DFT results

crystal & symmetry & case & theory & result \\
\hline
MnS & Cmc21 & -1.5% uniaxial strain along [100] & DFT (PBEsol) & longest distance from S to its first shell of neighbours 2.329 Å; mean transverse strain 0.525 % \\
Pt$_2$SSe$_3$ & Cm & -1.6% equibiaxial strain in (100) & PBE+D3(BJ) & longest distance from S to its first shell of neighbours 2.419 Å; strain normal to the (100) plane 2.459 % \\
Pt$_2$S$_2$SeTe & Cm & -3% axial strain in the [010] direction & PBE+D3(BJ) & longest distance from S to its first shell of neighbours 2.495 Å; mean transverse strain 1.371 % \\
Pb$_2$STe & C2/m & +1.5% axial strain in the [001] direction & DFT (PBEsol) & longest distance from S to its first shell of neighbours 3.107 Å; mean transverse strain -0.478 % \\
VSnS$_4$ & Cmmm & 0.5 GPa & DFT (PBEsol) & longest distance from S to its first shell of neighbours 2.876 Å; change in volume -0.562 % \\
HfSnS$_4$ & P2/m & -1.5% equibiaxial strain in (100) & PBE+D3(BJ) & longest distance from S to its first shell of neighbours 2.619 Å; strain normal to the (100) plane 1.019 % \\
NbWMo$_2$S$_8$ & Imm2 & +1% equibiaxial strain in (010) & r2SCAN+D3(BJ) & longest distance from S to its first shell of neighbours 2.466 Å; strain normal to the (010) plane -0.297 % \\
LiNbSO & Pmm2 & - & DFT (PBE) & longest distance from S to its first shell of neighbours 2.401 Å \\
WMo3S8 & Imm2 & +1.2% biaxial strain in the (010) plane & PBE+D3(BJ) & longest distance from S to its first shell of neighbours 2.415 Å; strain normal to the (010) plane -0.399 % \\
W$_2$S$_3$Te & Pmc2$_1$ & - & PBE+D3(BJ) & longest distance from S to its first shell of neighbours 2.422 Å \\
WMo$_2$VS$_8$ & Pmm2 & -2.25% equibiaxial strain in (100) & PBE+D3(BJ) & longest distance from S to its first shell of neighbours 2.402 Å; strain normal to the (100) plane 0.704 % \\
ZrPtS$_4$ & P2/m & +3% axial strain in the [001] direction & PBE+D3(BJ) & longest distance from S to its first shell of neighbours 2.564 Å; mean transverse strain -0.692 % \\
BeS$_2$ & Cccm & +4.5% equibiaxial strain in (001) & DFT (PBEsol) & longest distance from S to its first shell of neighbours 2.129 Å; strain normal to the (001) plane -4.285 % \\
Na5LiS6 & Amm2 & +1.6% biaxial strain in the (010) plane & DFT (PBEsol) & longest distance from S to its first shell of neighbours 2.165 Å; strain normal to the (010) plane -0.997 % \\
Li$_2$BiSbS$_4$ & Pmma & 1 GPa & r2SCAN meta-GGA & longest distance from S to its first shell of neighbours 2.839 Å; change in volume -1.580 % \\
SrCoOS & Pmmm & 4 GPa & DFT (PBE) & longest distance from S to its first shell of neighbours 2.219 Å; change in volume -5.526 % \\
Ta2NiS5 & Cmcm & +0.5% biaxial strain in the (010) plane & PBE+D3(BJ) & longest distance from S to its first shell of neighbours 2.535 Å; strain normal to the (010) plane -0.316 % \\
Mo$_2$SbS$_2$ & P2$_1$/m & -1% equibiaxial strain in (001) & DFT (PBEsol) & longest distance from S to its first shell of neighbours 2.546 Å; strain normal to the (001) plane 0.919 % \\
Ta$_2$S$_5$ & Cmmm & - & r2SCAN meta-GGA & longest distance from S to its first shell of neighbours 2.539 Å \\
Ge$_4$STe$_3$ & Pm & +2% axial strain in the [001] direction & rev-vdW-DF2 & longest distance from S to its first shell of neighbours 2.585 Å; mean transverse strain -0.105 % \\
InVS₂Se₂ & Cm, No. 8 & +2.25% uniaxial strain along [001] & PBE+D3(BJ) & longest distance from S to its first shell of neighbours 2.709 Å; mean transverse strain -0.460 % \\
MgZn$_3$SSe$_3$ & Pm & -1% equibiaxial strain in (001) & r2SCAN meta-GGA & longest distance from S to its first shell of neighbours 2.461 Å; strain normal to the (001) plane 1.204 % \\
SnSSe & Cm & +1% equibiaxial strain in (001) & r2SCAN+D3(BJ) & longest distance from S to its first shell of neighbours 2.616 Å; strain normal to the (001) plane -0.725 % \\
Pb$_6$S$_5$Se & C2/m & +3% equibiaxial strain in (100) & DFT (PBEsol) & longest distance from S to its first shell of neighbours 3.058 Å; strain normal to the (100) plane -2.213 % \\